With DD-PBE0, we obtain for low-density amorphous InGaZnO4 (5.53 g/cm³) with one O atom replaced by Cl (where the removed O had bonds to Ga (1.86 Å), Zn (1.94 Å) and In (2.32 and 2.40 Å)) (remark: a learned potential made the glass; not checked against measurements; one site in one model; includes a lasting rearrangement of the glass; a lower form of another sort isn't counted) a Fermi level, counted upwards from the conduction band minimum, at which the ion takes two electrons and parts into a neutral O vacancy and a distant ion (charge +1) of -0.32 eV.